{"formula": "hexagonal MoNiAs", "sg": "P-62m", "case": "(10-10) slab, d_slab = 20.6 Å", "xc": "HSE", "remark": "doubtful: it includes the strain energy of another functional's geometry", "surface formation energy [J m⁻²]": 1.93}